compound	symmetry	theory	remark	calculated VBM–CBM gap [eV]	experiment
Cu2ZnSiS4	Pmn21	DD-r2SCANH with spin-orbit coupling	-	2.87	band gap 3.25 eV (orthorhombic, wurtzite-derived)
Nb2O7Ra2	Cmcm, no. 63	DFT-HSE06	-	3.97	-
Sr2NdBiO6	P21/c	DFT-r2SCAN	4f levels left out	2.54	-
stillwellite-type AsBBaO5	-	DFT-r2SCAN	-	4.58	-